Simulation summary

a-InGaZnO₄ (low density, 5.53 g/cc), O atom (neighbours Ga at 1.92 Å (which has 4 O), Zn at 1.98 Å (4 O), In at 2.27 Å (4 O), In at 2.33 Å (6 O); 3.16 Å from the defect) at an O vacancy (charge +1; the missing O was bonded to 1 In, 1 Ga and 1 Zn; nearest metals In at 2.3 Å, Zn at 2.3 Å, Ga at 2.6 Å, Zn at 3.2 Å and Zn at 3.4 Å) by r2SCAN (remark: a learned potential made the glass; it may ionize in a larger cell) => s contribution to the local spin moment in the PAW sphere 0.008 electrons, n_p↑ − n_p↓ within the atomic PAW sphere 0.037 electrons
free pair of neutral gold and bismuth atoms, lowest-energy state found, separate α and β spatial orbitals by scalar-relativistic PBE0 (remark: unlike r2SCAN's) => number of excess majority-spin electrons at a distance of 0.6 Å 4
(2×1)-reconstructed Si₀.₅Ge₀.₅(100) with each dimer atom capped by one H, reaction Si-H* + SiH3Me → Si-SiH2Me* + H2 (SiH3Me = methylsilane), in-plane cell area 1.22 nm² by rev-vdW-DF2//r²SCAN+rVV10 (remark: not checked against measurements; one random arrangement of the alloy; other bonds change too) => reaction energy with the products still adsorbed, referenced to the separated reactants -0.29 eV, ΔE_rxn (separated reactants → separated products) -0.25 eV, reaction energy for desorption of the gaseous product 0.04 eV
KB6 (Pm-3m), r2SCAN structure by r²SCAN + Boltzmann transport with a constant mean free path (remark: not checked against measurements) => relative resistivity change in a transverse magnetic field (orbital effect, averaged over three axes, B times mean free path of 100 T nm) 0.31 %, relative resistivity change in a transverse magnetic field (orbital effect, averaged over three axes, B times mean free path of 1000 T nm) 14 %, longitudinal orbital magnetoresistance Δρ/ρ at Bℓ = 100 T nm, averaged over three axes 0.13 %, longitudinal orbital magnetoresistance Δρ/ρ at Bℓ = 1000 T nm, averaged over three axes 2.9 %
amorphous Ga2O3, O atom (bonded to 3 Ga; 2.68 Å from the defect) (the higher in coupling of 2 such) at an O vacancy holding one H (charge -1; as H on metal; the missing O was bonded to 3 Ga; nearest metals Ga at 1.1 Å, Ga at 1.6 Å, Ga at 2.5 Å, Ga at 3.1 Å and Ga at 3.4 Å) by LAK on r²SCAN geometries (remark: such values missed their lab check; a learned potential made the glass; metals trap two of the electrons, and in HSE06 such forms are almost never as stable as charge +1) => C_Q(¹⁷O) 5.15 MHz
O2 adsorbed on Si-terminated tetragonal MoSi2(112) precovered with 7.3 O per nm², 1.24 nm² cell by rev-vdW-DF2 (remark: the surface itself rearranges; the layer rearranges into a lower form than its reference; an adsorbed state may be short-lived; it may split as it lands; the layer has a lower arrangement that the search missed; may include a further rebuilding of the surface) => net charge of the adsorbed species by Bader analysis -1.58 e, work-function difference between the surface with and without the adsorbate 0.35 eV, harmonic ν_max of the adsorbate 839 cm^-1
Sr-doped polar orthorhombic HfO₂ (Pca2₁) with Sr on 3.12% of cation sites and charge-compensating vacancies on 1.56% of O sites, (111) growth plane, -3% biaxial strain, disorder represented by a single quasi-random Hf₃₁SrO₆₃ supercell by r²SCAN+rVV10 (remark: not checked against measurements) => cell length a 5.176 angstrom, cell length b 4.969 angstrom, unit-cell parameter c 5.015 angstrom
CH₂NCH₂ on Si-terminated NiSi₂(111) by RPBE//rev-vdW-DF2 (remark: the same calculation in rev-vdW-DF2 missed its lab check) => formation energy taking CH₄(g), NH₃(g) and H₂(g) as reference states 3.37 eV
an isolated pair of neutral Si and Mo atoms, lowest electronic state found, relative to the separate atoms by scalar-relativistic r²SCAN (remark: not checked against measurements) => interatomic potential at 1.1 Å 66.87 eV, interatomic potential at 1.2 Å 42.42 eV, interatomic potential at 1.3 Å 26.67 eV, interatomic potential at 1.4 Å 16.23 eV, interatomic potential at 1.5 Å 9.463 eV, interatomic potential at 1.6 Å 5.027 eV
gas-phase ion-pair formation e⁻ + Ti(C5Me5)(OMe)2 → Ti(OMe)2⁺ + C5Me5⁻ + e⁻ by ωB97M-V//ωB97X-D3(BJ) (remark: not checked against measurements) => thermochemical onset at 0 K 8.98 eV
gaseous Ir(C5H6ClO2)3 (C5H6ClO2 has SMILES CC(=O)C(Cl)=C(C)[O-]), from the crystal with space group C2/c, 2 formula units per primitive cell, hypothetical packing copied from the Fe analogue by rev-vdW-DF2 => total dipole moment μ_tot 0.00 D, ⟨Ir–O⟩ 2.009 angstrom
4H-silicon carbide (P6₃mc), point defect Mg(C), 4H phase, quasicubic C site, +2 charge state, spin moment 2 μ_B, Mg displaced from the lattice site, without scattering by free carriers, defect density 1e20 cm⁻³ by HSE06 (partly with r²SCAN force constants) + T-matrix and Boltzmann transport (remark: the same calculation in r2SCAN missed its lab check on dopants that give free carriers; the defect's scattering is probably a little low; leaves out scattering by the defect's spin or reorientation; may not be converged in the phonon mesh; from a small supercell, whose images affect the defect strongly) => κ_lat perpendicular to c at room temperature 166 W/(m K), κ_ph(300 K) along c 160 W/(m K)
Si–O bond cleavage in Si(OSiH₃)₂(OCH₃)-OSiH₃ (a cluster model of SiO₂) by F⁻ in aqueous solution, 3 added explicit waters, c(etchant) = 1 mol/L, along the associative path by LC-ωPBE-D3(BJ)/SMD//B3LYP-D4 (remark: this method missed its lab check) => free energy of the pre-reaction complex with respect to the isolated reactants at 25 °C 42.7 kJ/mol, Gibbs free energy of the intermediate (adduct) relative to the separated reactants at 25 °C 32.4 kJ/mol, Gibbs free energy change ΔG on going from the separated reactants to the second TS (Si–O scission) at 25 °C 91.6 kJ/mol, Gibbs energy ΔG of the post-reactive complex relative to the reactants at infinite separation (25 °C) 37.1 kJ/mol
hydrogen-passivated silicon (110) surface outside the reaction site, reaction GeH3Cl(g) → GeH3* + Cl* (dissociative adsorption) at two bonded surface atoms (bare Si and bare Si), in-plane supercell area 1.25 nm² by transition-state theory on HSE06-D3(BJ)//r²SCAN+rVV10 with a ωB97M-V cluster correction (remark: r2SCAN+rVV10 missed its lab check on barriers) => log10 of the rate coefficient in s⁻¹ for crossing the barrier out of the adsorbed state at 800 °C 11.5, log10 of the rate coefficient in s⁻¹ for crossing the barrier out of the adsorbed state at 1000 °C 11.6
amorphous HfO2 with 6.7 F per nm², reaction Hf* + 4 F* + Hacac(g) → Hf vacancy + HfF3(acac)(g) + HF(g) at a top Hf atom (originally bonded to 5 F and 1 O), 1.19 nm² cell by RPBE//r²SCAN+rVV10 (remark: r2SCAN+rVV10 missed its lab check on which materials etch; one patch of a glass that a learned potential made; the surface is metastable, as it has a lower form) => ΔE_overall per atom removed 1.57 eV
am-Al₂O₃ with a surface OH concentration of 7.2 per nm², F atom (bonded to Cl, and to Al of the surface) of intact adsorbed ClF3, adsorption density 0.90 nm⁻² by r²SCAN+rVV10 (remark: one small patch, and a learned potential made the glass; the surface is metastable, as it has a lower form; at best metastable, as a reacted form is lower) => d(F–Cl) 1.91 angstrom, F–Al bond length to the surface 2.12 angstrom, vertical offset Δz from the highest non-H atom of the pre-adsorption surface -1.6 angstrom
interface between Si₂N₂O and Si(001), Si dangling bond (backed by three Si, a centre of the Pb family) near the interface, 0.8 Å into the Si from interface 1, total charge 0, reaction: Si-H + H2O → Si-OH + H2 by RPBE + transition-state theory with a kT/h prefactor (remark: one path at one site in one model; the bonds that change differ from those named; not checked against measurements) => order of magnitude, log10(k/s⁻¹), of the forward rate with zero-point vibrational energy correction at 125 °C -10.8, order of magnitude, log10(k/s⁻¹), of the forward rate with zero-point vibrational energy correction at 400 °C -0.9, log10 of the backward rate constant in s⁻¹, including ZPE correction, at 125 °C -15.2, log10 of the backward rate constant in s⁻¹, including ZPE correction, at 400 °C -3.5
methyl-functionalized amorphous SiO₂ (model of SiOCH) with 2.8 Si-CH₃/nm² and 1.4 OH/nm², bis(cyclopentadienyl)cobalt adsorbed on a full inhibitor layer of acetic acid (bound by AcOH + OH* → C2H3O2* + H2O; 0.7 per nm²), in-plane cell area 1.45 nm² by transition-state theory on optB88-vdW//r²SCAN+rVV10 (remark: not checked against measurements; one patch of a glass that a learned potential made; the slab may have a lower form; with estimated vibrations) => Arrhenius desorption activation energy of the intact molecule at 250 °C 0.64 eV, base-10 logarithm of the rate constant for desorption of the intact molecule in s⁻¹ at 150 °C 8.6, base-10 logarithm of the rate constant for desorption of the intact molecule in s⁻¹ at 250 °C 10.0, base-10 logarithm of the rate constant for desorption of the intact molecule in s⁻¹ at 350 °C 11.0
Ru ad-cluster of 4 atoms on Cu(100), lowest-energy 3D or upright configuration by r²SCAN+rVV10 (remark: its magnetic state differs between methods) => shortest Ru-Ru distance in the cluster 2.26 angstrom, min. distance to a surface copper atom 2.48 angstrom, total Bader charge of the cluster -0.17 e, net spin magnetisation of the cluster by Hirshfeld partitioning 6.1 μ_B, cluster–support adhesion energy, E_adh (gas-phase cluster fixed in the adsorbed geometry as reference, positive for binding) 9.08 eV
ZnO (P63mc) at a doping level of 1.2×10²¹ cm⁻³ (2.78% substitution of Zn by Ti), periodic neutral impurities, r2SCAN lattice of the undoped host, spin-orbit coupling neglected by TASK on r²SCAN geometries (remark: not checked against measurements; dopant states pin the Fermi level, so the carrier count is an estimate) => rigid-band Fermi level above the CBM of the pristine host at the same electron density 1.482 eV, rigid-band density of states at the Fermi level of the undoped host at the same electron concentration 2.7e+21 per eV per cm³
dissociative ionization of gas-phase GaH₂I by electron impact to give GaHI⁺ + H + 2e⁻ by CCSD(T)//ωB97X-D3(BJ) (remark: not checked against measurements) => thermochemical onset at 0 K 10.43 eV
exchange reaction TaI₅(g) + AlH(CH₃)₂(g) → TaHI₄(g) + Al(CH₃)₂I(g) by ωB97X-D3(BJ) => length of the newly formed Ta–H bond in the first product 1.72 angstrom, Mayer bond index for the Ta-H bond formed in the first product 0.93, Hirshfeld charge of Ta in the first product 0.34 e, interatomic distance R(Al-I) of the newly created bond in the second product 2.47 angstrom, Al–I Mayer bond order in the second product (new bond) 1.13, Hirshfeld atomic charge of Al in the second reaction product 0.53 e
LaRuGe₃ (I4mm), after r2SCAN structural relaxation by r²SCAN with spin–orbit coupling + Boltzmann transport with a constant relaxation time (remark: the same calculation in r2SCAN missed its lab check on Hall coefficients for a constant mean free path) => weak-field ordinary Hall coefficient at 295 K with the magnetic field along the a axis 2.31 ×10⁻¹⁰ m³/C, R_H (ordinary, B → 0, B ∥ c, T = 295 K, negative if electron-like) 3.59 ×10⁻¹⁰ m³/C, ordinary Hall effect (OHE) coefficient averaged over orientations at 295 K (weak field, negative for electrons) 2.74 ×10⁻¹⁰ m³/C
the aqueous oxidation of the Si-Si bond of SiH(OSiH3)(SiH3)-SiH3 (a cluster model of silicon's native oxide) by peracetic acid, 3 further explicit waters, etchant at 1 mol/L, multistep oxidation by ωB97M-V/SMD//B3LYP-D4 (remark: this method missed its lab check) => electronic energy of the entrance-channel complex relative to the separated-reactant asymptote -36.5 kJ/mol, electronic energy of the first transition structure (Si–O formation accompanied by 2 H transfers) measured from the reactants at infinite separation 7.9 kJ/mol, adduct-intermediate electronic energy measured from the reactants at infinite separation 3.5 kJ/mol, electronic energy of the second transition state relative to the separated reactants (Si-O forms, Si-Si breaks and O-O breaks) 28.2 kJ/mol, electronic energy of the post-reactive complex measured from the reactants at infinite separation -573.7 kJ/mol
bare Au(111), ordered monolayer of the thiol C8H18S (R-SH → RS* + ½ H2, R = octyl), 3.92 molecules per nm², 2 per cell by BEEF-vdW on rev-vdW-DF2 geometries (remark: this kind of calculation missed its lab check; without the metal adatoms that real thiolates bind; such changes were mostly too negative; without the herringbone reconstruction) => work function shift relative to the uncoated surface -1.17 eV
the reaction MoHCp(CO)3(g) + 3/4 CH3OH(g) → Mo(s) + CpH(g) + 3/8 CH2CHCCH(g) + 3/2 CO2(g) + 3/4 HCHO(g) by RPBE//rev-vdW-DF2 (remark: this method missed its lab check, putting depositions too far uphill) => ZPE-uncorrected reaction energy (electronic energies only) 0.82 eV, reaction free energy at 200 °C with each gas at 1 bar -0.41 eV, reaction free energy at 300 °C with each gas at 1 bar -0.66 eV, reaction free energy at 400 °C with each gas at 1 bar -0.90 eV
gaseous Sn(OH)⁻, triplet, anion of: hydroxotin by ωB97X-D3(BJ) => Sn–O distance 2.086 angstrom
amorphous In-Ga-Zn oxide (In:Ga:Zn = 1:1:2), O atom (neighbours Ga at 1.88 Å (which has 4 O), In at 2.06 Å (5 O), In at 2.19 Å (6 O)), defect-free, quenched sample 2 by r2SCAN (remark: not checked against measurements; a learned potential made the glass) => initial-state O 1s binding energy relative to the average for oxygen in the defect-free film 0.23 eV
gas-phase ligand-exchange TS for MoF₆ + AlH₃ → MoHF₅ + AlH₂F, S = 0 pathway, step 1 of 2 by ωB97X-D3(BJ) => modulus of the imaginary frequency ω‡ 178 cm^-1, Hirshfeld fragment charge (first reactant) 0.21 e
amorphous TiO2 with 4.1 OH per nm², inhibitor layer of ethanol (bound by EtOH + OH* → C2H5O* + H2O), 1.46 nm² cell by optB88-vdW//r²SCAN+rVV10 (remark: r2SCAN+rVV10 missed its lab check on layers' densities and losses; one patch of a glass that a learned potential made; sensitive to the site) => saturation uptake per unit area, until sites run out or further molecules gain over 0.6 eV less than the first 4.1 molecules per nm²
amorphous In-Zn oxide (In:Zn = 1:1), O atom (bonded to 2 In and 2 Zn; 2.92 Å from the defect) at interstitial H (charge -1; as H on metal; nearest metals Zn at 1.7 Å, In at 1.8 Å, Zn at 2.7 Å, Zn at 2.8 Å and Zn at 2.8 Å) by r2SCAN (remark: not checked against measurements; a learned potential made the glass; usually not the lowest form at this charge; without the cell's charged background, about 0.2 eV higher per unit of positive charge; with the core hole its sign may differ) => initial-state O 1s binding energy relative to the average for oxygen in the defect-free film -0.05 eV, O 1s binding energy shift in the initial-state approximation, relative to the same atom without the defect -0.15 eV
Ba₃Pt₄Al₄ (Cmcm), after r2SCAN structural relaxation, unit cell with b < a < c by PBEsol => ρ₀λ product along a (constant mean free path approximation) 25.8 ×10⁻¹⁶ Ω m², ρ₀λ product along b (constant mean free path approximation) 36.4 ×10⁻¹⁶ Ω m², product of bulk resistivity and electron mean free path for current along c, with constant mean free path 23.5 ×10⁻¹⁶ Ω m², resistivity-mean free path product ρλ in the constant-λ approximation (from the orientationally averaged conductivity) 27.6 ×10⁻¹⁶ Ω m²